compound, space group, case, lab value, method, remark, result
Zr2SiN4, "I-42d, No. 122", -, -, GGA-PBE, -, hole mass (harmonic mean over directions) 1.091 m_e
SrGeO3, "R32, No. 155", -, -, GGA-PBE, doubtful, hole mass (harmonic mean over directions) 2.345 m_e
Pb2AlTaO6, "P4/mmm, No. 123", -, -, r²SCAN, -, hole mass (harmonic mean over directions) 0.507 m_e
MgLu2O4, "I4/mmm, No. 139", -, -, GGA-PBEsol, doubtful, hole mass (harmonic mean over directions) 1.281 m_e
CuGaSi2O6, "C2/c, No. 15", on the lattice of CuAlSi2O6, -, GGA-PBEsol, -, hole mass (harmonic mean over directions) 4.828 m_e
TiSiC2, "R3m, No. 160", -, -, r2SCAN+D3(BJ)-ATM, -, hole mass (harmonic mean over directions) 1.359 m_e
ZnO, "F-43m, No. 216", +1.8% shear strain between [001] and [110], unstrained ZnO (P63mc): hole mass = 0.59 m_e (overall value), GGA-PBEsol, -, hole mass (harmonic mean over directions) 0.335 m_e; energy relative to the unstrained cell 0.778 meV/atom; shear stress 1.153 GPa
Cs2SnCl3I3, "R3m, No. 160", -, -, GGA-PBE, -, hole mass (harmonic mean over directions) 0.771 m_e
Mg2Cd3Zn3O8, "P3m1, No. 156", +2.4% uniaxial strain along [0001], -, GGA-PBEsol, doubtful: the gap is so narrow that the bands may be inverted, hole mass (harmonic mean over directions) 0.493 m_e
Pb2F2ClBr, "P4mm, No. 99", -1.5% uniaxial strain along [100], -, optB86b-vdW, doubtful, hole mass (harmonic mean over directions) 1.402 m_e
CaSO4, "F-43m, No. 216", +1% uniaxial strain along [111], -, RPBE, doubtful, hole mass (harmonic mean over directions) 4.209 m_e
HfZr2SiO8, "P-4m2, No. 115", -, -, GGA-PBE, -, hole mass (harmonic mean over directions) 1.517 m_e